First-principles data

triclinic BiNiO5As (No. 2) by r²SCAN+U -> K_0 76 GPa
ZrCuSiAs-type MnLaAsO by DFT-r2SCAN -> K_0 73 GPa